## CuMnBr₄ in I4̄
r²SCAN+U+rVV10 results
net spin moment: 0.67 μ_B/atom

## DyAlO₃ in Pnma
PBE results
remark: 4f moments left out
net spin moment: 0.00 μ_B/atom

## CoMnS₂ in R3̄m
r2SCAN results
net spin moment: 0.00 μ_B/atom

## CsCr₃O₈ in P3̄m1
r2SCAN results
net spin moment: 0.00 μ_B/atom

## LaOBr in P4/nmm
vdW-DF3-opt2 results
net spin moment: 0.00 μ_B/atom

## NiTeO₄ in P2₁2₁2
r²SCAN+U results
net spin moment: 0.00 μ_B/atom

## OsReCl₆ in P3̄1m
r²SCAN+rVV10 results
net spin moment: 0.00 μ_B/atom

## 2H β-GaSe
HSE06+D3 results
net spin moment: 0.00 μ_B/atom